Simulation summary

| compound | system | functional | Bader charge of Mo (ground state) [e] | Bader charge of Mo (with the core hole, counting its charge) [e] |
|---|---|---|---|---|
| clean Mo(110) surface | surface Mo atom (bonded to H and 10 Mo, and to 2 C of the adsorbate; 0.1 Å above the adsorbate-free surface's top heavy atom) beside intact adsorbed butanal, θ = 0.89 nm⁻² | r2SCAN on r2SCAN+rVV10 geometries | 0.22 | -0.22 |